DFT results

Calculations on Sc-doped wurtzite AlN with Sc on 50% of cation sites ((0001) film, equibiaxial strain +2%, one SQS realization, cell contents Al$_{24}$Sc$_{24}$N$_{48}$) with r2SCAN (remark: the same calculation in r2SCAN+rVV10 missed its lab check) yield a square of the thickness-mode electromechanical coupling factor k$_{t}$ of 48.1 %.

With PBEsol ΔSCF on r²SCAN+rVV10 geometries, we obtain for a surface O atom (bonded to H and Si, and to Hf of the adsorbate; level with the adsorbate-free surface's top heavy atom; one of 2 alike) beside intact adsorbed HfF4 on Si(100)-(2×1):H,OH with one of each on every dimer and all OH along the same edge of the row (adsorbed at an areal density of 0.85/nm²) (remark: its lab check passed, but had no case like this) an O 1s binding energy (referenced to the vacuum level of the adsorbate-free surface, calibrated to one measured line) of 537.37 eV.

With ωB97M-V/C-PCM//B3LYP-D4, we obtain for the wet-etch step in which aqueous OH⁻ breaks the B-N bond of the SiBN cluster model B(OH)$_{2}$-NHSiH$_{3}$ (3 extra explicit H2O, [etchant] = 1 M, associative pathway) (remark: this method missed its lab check) a free energy of the product complex with respect to the isolated reactants at 25 °C of -17.4 kJ/mol.

With r²SCAN + T-matrix and Boltzmann transport, we obtain for substitutional nitrogen on the antimony site (N$_\text{Sb}$) in cubic AlSb (F$\bar{4}$3m, no. 216) (defect conc. 1E20/cm³, charge 0) (remark: this method missed its lab check) a LTC at 300 K with the defect modelled solely by its mass difference ΔM of 32.1 W/m-K and a κ$_{L}$ (300 K, defect IFC perturbation only) of 30.1 W/m-K.

Calculations on substitutional molybdenum on the silicon site (Mo$_\text{Si}$) in sinoite (Si$_{2}$ON$_{2}$) (chemical potentials referenced to the elemental phases) with r²SCAN with HSE06 band edges (remark: not checked against measurements) yield a formation energy for E$_{F}$ in the middle of the band gap of 4.62 eV and a most stable charge state with the Fermi level at midgap of 0.00 e.

Calculations on an inhibitor layer of benzenethiol (bound by PhSH → C6H5* + S* + ½ H2) on bare Mo(110) (1.54 nm² cell, 0.7 molecules per nm²) with r²SCAN+rVV10 (remark: the first product reacted further; this form may be reached only by further steps) yield a work function (WF) of 4.30 eV.

With ωB97M-V//ωB97X-D3(BJ), we obtain for the gas-phase dissociative electron attachment e⁻ + SiMe2I2 → SiMe2I + I⁻ (remark: not checked against measurements) a thermochemical threshold at 0 K of 0.37 eV.

Calculations on the gas-phase reaction Ti(OSiMe3)4 → Ti(OSiMe3)3 + OSiMe3 with a collision-limit estimate on PBE0-D3(BJ) (remark: not checked against measurements) yield a log10 of an upper bound on the high-pressure rate constant in s⁻¹ at 200 °C of -30.4, a log10 of an upper bound on the high-pressure rate constant in s⁻¹ at 300 °C of -21.1 and a log10 of an upper bound on the high-pressure rate constant in s⁻¹ at 400 °C of -14.6.

Calculations on an O atom (neighbours Zn at 1.95 Å (which has 4 O), Zn at 1.96 Å (4 O), Zn at 2.05 Å (4 O), In at 2.23 Å (6 O); 2.9 Å from the defect) at an O vacancy (charge +2; the missing O was bonded to 2 In and 2 Zn; nearest metals In at 2.0 Å, Zn at 2.3 Å, Zn at 2.3 Å, In at 3.0 Å and Zn at 3.4 Å) in amorphous In-Ga-Zn oxide (In:Ga:Zn = 3:1:1) with LAK ΔSCF on r²SCAN geometries (remark: not checked against measurements; a learned potential made the glass; includes a lasting rearrangement of the glass; without the cell's charged background, about 0.2 eV higher per unit of positive charge) yield a XPS chemical shift ΔE$_{b}$ of the O 1s level relative to its mean in the defect-free film of 0.51 eV.

With HSE06 ΔSCF on r²SCAN geometries, we obtain for an O atom (of a hydroxyl; neighbours In at 2.31 Å (which has 4 O), In at 2.40 Å (6 O), In at 2.46 Å (7 O), In at 2.57 Å (6 O); H at 0.976 Å; 0.98 Å from the defect) at interstitial H (charge -1; as a hydroxyl; nearest metals Zn at 2.3 Å, In at 2.5 Å, In at 2.6 Å, In at 2.7 Å and In at 2.9 Å) in InGaZnO$_{4}$ (amorphous, quench rate = 270 K/ps) (remark: a learned potential made the glass; metals trap two of the electrons, and in HSE06 such forms are almost never as stable as charge +1; without the cell's charged background, about 0.2 eV higher per unit of positive charge) a XPS chemical shift ΔE$_{b}$ of the O 1s level relative to its mean in the defect-free film of 0.96 eV.

With r2SCAN, we obtain for a Ga atom (neighbours O at 1.84, 1.85 and 1.91 Å; H at 1.62 Å; nearest metal Zn at 2.69 Å; 1.62 Å from the defect) at an O vacancy holding one H (charge +1; as H on metal; the missing O was bonded to 2 Ga and 1 Zn; nearest metals Ga at 1.8 Å, Zn at 1.9 Å, Ga at 2.6 Å, Ga at 2.7 Å and Ga at 3.7 Å) in amorphous phase of In-Ga-Zn-O with 2:1:1 cation stoichiometry (remark: such values missed their lab check; a learned potential made the glass) a ⁷¹Ga C_Q of 21.0 MHz and an asymmetry parameter η of the electric field gradient tensor of 0.81.

Calculations on isolated bromine adatom on an unsupported 2H-WSe$_{2}$ monolayer with HSE06 (remark: such values missed their lab check) yield a trap level E$_{t}$ − E$_{v}$ (+1/0) of -0.21 eV, a trap depth E$_{c}$ − E$_{t}$ (+1/0) of 2.29 eV, a charge-state transition energy E(+1/0) on the absolute vacuum scale of -5.69 eV, a trap level E$_{t}$ − E$_{v}$ (0/-1) of 0.92 eV, a trap depth E$_{c}$ − E$_{t}$ (0/-1) of 1.15 eV and a charge-state transition energy E(0/-1) on the absolute vacuum scale of -4.55 eV.

Calculations on the first intermediate in the aqueous cleavage of the Al-O bond of Al(OH)2(H2O)-OSi(OH)3 (a cluster model of a silicate of Al) by HCl (3 further explicit waters, etchant at 1 mol/L, its parts already together, a path on which the metal first binds the new group; at this point: with the bond whole and a new group other than water on the metal) with B3LYP-D4/C-PCM yield an interatomic distance r(Al-O) for the bond to the departing group of 1.727 angstrom, an internuclear separation R(Al–Cl) of the new bond of 2.164 angstrom and an entering group–reaction centre–leaving group bond angle of 111 degrees.

With ωB97M-V/C-PCM//B3LYP-D4, we obtain for Ge–H bond oxidation by peracetic acid (PAA) in water for the GeH(SiH$_{3}$)F-H cluster model of SiGe (+3 explicit H2O, 1 M etchant, 1-step oxidation, alternative to the lowest route found) (remark: this method missed its lab check; probably too high, as this functional overestimates saddles with a long O-O bond; ωB97M-V's barriers for Ge and SiGe are far above those from measured etch rates) an overall free-energy barrier ΔG‡ (25 °C, largest climb from the reactants or any earlier minimum) of 133.6 kJ/mol.

With r²SCAN+rVV10, we obtain for an isolated Ti atom on suspended defect-free single-layer 2H-MoS$_{2}$, strained 2% biaxially in tension (at its landing site) a Q$_{B}$(Ti) of 1.25 e, a Hirshfeld-partitioned spin magnetization on Ti of 2.01 μB, a spin moment of the whole cell (N↑ − N↓) of 4 μB, a closest Ti–S distance of 2.36 angstrom and a closest Ti–Mo distance of 2.97 angstrom.

With ωB97M-V/SMD//B3LYP-D4, we obtain for the first transition state in the aqueous oxidation of the Si-H bond of SiH-H on an edge of a ten-atom cage cut from silicon and capped with H, as on a (100) face (a cluster model of silicon) by peracetic acid (3 further explicit waters, etchant at 1 mol/L, multistep oxidation; at this point: Si-O forms and 2 H transfers) a Wiberg bond order between the central Si and the leaving H of 0.92, a q$_{IAO}$(central Si) of 0.46 e, a leaving-hydrogen IAO charge of -0.15 e and a Wiberg bond order (WBO) of the forming silicon–oxygen bond of 0.27.

With DD-RSH-CAM, we obtain for a substitutional hafnium atom (Hf$_\text{C}$) in cubic C (Fd$\bar{3}$m, no. 227) a zero-phonon transition energy for electron capture by the q = +1 defect of 4.86 eV, a reorganization energy for electron capture by the q = +1 defect of 0.38 eV, an avg. phonon energy (e⁻ capture at q = +1) of 96 meV, a lower-bound estimate of the Huang–Rhys parameter S for electron trapping in charge state +1 of 4.0, a classical nonradiative multiphonon (NMP) barrier for electron capture in charge state +1 of 13.12 eV and a luminescence band maximum for radiative capture of an electron by the defect with charge +1 of 4.48 eV.

Calculations on an In atom (bonded to 6 O; 3.96 Å from the defect) at interstitial H (charge +1; as a hydroxyl; nearest metals In at 2.6 Å, In at 2.6 Å, In at 2.7 Å, Ga at 2.8 Å and In at 3.0 Å) in amorphous phase of In-Ga-Zn-O with 4:2:3 cation stoichiometry with r2SCAN (remark: not checked against measurements; a learned potential made the glass; without the cell's charged background, about 0.2 eV higher per unit of positive charge; with the core hole its sign may differ) yield a ΔE$_{B}$(In 1s, initial state) with respect to the pristine-film In average of -0.05 eV and an In 1s binding energy shift without final-state effects, relative to the same atom in the absence of the defect of 0.04 eV.

With r²SCAN on r²SCAN+rVV10 geometries, we obtain for the reaction Al-O + NH3 → Al-NH2 + H-O of one molecule with one Al-O bond in Zr$_{2}$Al$_{2}$O$_{7}$ (amorphous) (lowest identified by screening such bonds) (remark: barely checked against measurements; a learned potential made the glass; probably about 0.2 eV too low, to judge by coupled cluster on molecules; the search is unsure in glasses with a metal; the attacked bond doesn't fully break) a relative TS energy ΔE$_{TS}$ (w.r.t. the gas-phase reactant and guest-free glass) of 1.32 eV.

Calculations on dissociative electron ionisation of an isolated ZrHF$_{2}$ molecule giving neutral ZrF$_{2}$, H⁺ and 2 outgoing electrons with PBE0-D3(BJ)//ωB97X-D3(BJ) (remark: not checked against measurements; a ground state's spin is unsure) yield a thermochemical threshold at 0 K of 16.72 eV.

Calculations on the reaction Hf(CF3COO)2* + F* + CF3COOH(g) → Hf(CF3COO)3* + HF(g) at a top Hf atom (originally bonded to 6 F) on HfF4(100) (1.52 nm² cell) with r²SCAN+rVV10 (remark: not checked against measurements) yield a ligand-uptake reaction energy of -0.51 eV.

Calculations on vacancy-compensated Y-doped Pca2₁ Hf$_{0.5}$Zr$_{0.5}$O$_{2}$, Y on 12.5% of cation sites and vacancies on 3.12% of O sites (mechanically free, single Hf$_{14}$Zr$_{14}$Y$_{4}$O$_{62}$ SQS, monodomain, long axis as 1, polarization as 3, sign of P taken from the fluorite reference) with PBEsol (remark: not checked against measurements; functionals disagree widely) yield a piezoelectric tensor element e33 of -0.59 C/m2.

Calculations on a Cl atom (in Cl2Ti; bonded to Ti, and to W of the surface; one of 2 alike) of reacted TiCl4 (split into Cl2Ti (on W) and 2 × Cl (on W)) on bare W(110) (coverage 0.88 per nm²) with r²SCAN+rVV10 (remark: other products may be lower) yield a length of the Cl–Ti bond of 2.33 angstrom, a r(Cl_ads–W_surf) of 2.59 angstrom and a z coordinate relative to the highest non-hydrogen atom of the slab without adsorbate of 2.7 angstrom.

Calculations on CH$_{2}$N_ad → CH$_{2}$_ad + N_ad on TiSi$_{2}$(021) (C49 phase, Si termination, axes b > c > a) with rev-vdW-DF2 (remark: not checked against measurements) yield a reaction energy with each species adsorbed separately of -0.55 eV.

With one-shot HSE06 on r²SCAN+rVV10 orbitals and geometries, we obtain for a free-standing (001) film of 6 cation layers cut from polar orthorhombic (Pca21) HfO2 (polar axis c, 1×2 cell, with 2 × (OH⁻ added on the positive face and H⁺ added on the negative face), doped with 1 Be for Hf and 1 O vacancy per 52 Å² cell, dopants in the outermost cation layer at the polarization's positive face) (remark: not checked against measurements; includes a lasting rearrangement of the host; sensitive to the arrangement of H; the k-mesh can miss a band edge) an ionisation energy of the positively polarised face of 7.62 eV, an IP (P⁻ surface) of 6.32 eV, an EA (positive polar face) of 2.62 eV, an electron affinity (negative polarization face) of 1.32 eV and a computed energy band gap (counting any surface states) of 5.00 eV.

Calculations on C atoms dispersed at random in the lattice interstices of cubic Ta (Im$\bar{3}$m, no. 229) (3.0 for every 100 atomic sites of the perfect crystal) with PBEsol yield a typical C–C NN distance of 5.04 angstrom, a typical nearest-neighbor distance from C to Ta of 2.05 angstrom and a typical Ta–Ta NN distance of 2.80 angstrom.

With LAK on r²SCAN geometries, we obtain for an In atom (bonded to 5 O; 2.82 Å from the defect) at interstitial H (charge -1; as H on metal; nearest metals In at 2.0 Å, In at 2.0 Å, In at 2.6 Å, In at 2.8 Å and In at 3.4 Å) in a-In$_{2}$O$_{3}$ (remark: such values missed their lab check, which had only other elements; a learned potential made the glass; usually not the lowest form at this charge) a ¹¹⁵In NQCC (C_Q) of -291 MHz.

Calculations on a free-standing (111) film of 5 cation layers cut from non-polar orthorhombic (Pbcn) ZrO2 (indexed on a 5.0 × 5.6 × 5.2 Å cell, with 4 H2O taken up on each face per 48 Å² cell) with r²SCAN+rVV10 (remark: not checked against measurements; the Pbcn crystal isn't quite a minimum) yield a longitudinal surface stress along the 7.22 Å edge of the surface cell (negative if compressive) of 0.43 N/m, a surface stress perpendicular to the 7.22 Å cell edge (tensile positive) of 0.37 N/m and an unsigned shear surface stress along the cell's 7.22 Å side of 0.17 N/m.

Calculations on an In atom (bonded to 6 O at 2.05 to 2.38 Å; 5.5 Å into the amorphous InGaZnO4 from the interface) in a stack of a-HfO$_{2}$ on a-InGaZnO$_{4}$ with HSE06 ΔSCF (remark: atoms' shifts narrowly missed their lab check; one small model of the interface) yield an E$_{B}$ − ⟨E$_{B}$⟩ for In 3d (average taken inside the amorphous InGaZnO$_{4}$) of -0.02 eV.

Calculations on one Kr atom in CH$_{2}$-bridged OSG (SiCOH) with CH$_{2}$ at 25% of the bridging sites (modeled as Si$_{32}$C$_{16}$O$_{48}$H$_{32}$) with transition-state theory on r²SCAN on r²SCAN+rVV10 geometries (remark: not checked against measurements; the glass is a bond-switching model; uncertain by an order of magnitude or more; a real film may be far more permeable) yield a 5-cell median of log₁₀ permeability at 200 °C in the dilute limit, with permeability in mol·m/(m²·s·Pa) of -26.8 and a 5-cell median of log₁₀ permeability at 400 °C in the dilute limit, with permeability in mol·m/(m²·s·Pa) of -23.1.

With r2SCAN, we obtain for As on O's site in MgO (Fm-3m) (remark: the spin is unsure) a number of unpaired electrons in the -1 charge state of 0.0, an on-site magnetic moment of As in the +4 charge state, integrated over the PAW sphere of 0.33 μB, an on-site magnetic moment of As in the +2 charge state, integrated over the PAW sphere of 1.07 μB, an on-site magnetic moment of As in the +1 charge state, integrated over the PAW sphere of 0.73 μB and an on-site magnetic moment of As in the 0 charge state, integrated over the PAW sphere of 0.37 μB.

With r²SCAN+rVV10, we obtain for the reaction 1/2 F2(g) → F(surface) on initially clean NiAl(110) after adsorption of 13.0 F atoms per nm² (surface area of 0.92 nm² per cell) (remark: this method missed its lab check; a rebuilt layer, which a real surface needn't reach) a coverage-averaged reaction energy, 0 → this coverage of -4.48 eV and a mean reaction energy between 8.7 nm⁻² and this coverage of -4.71 eV.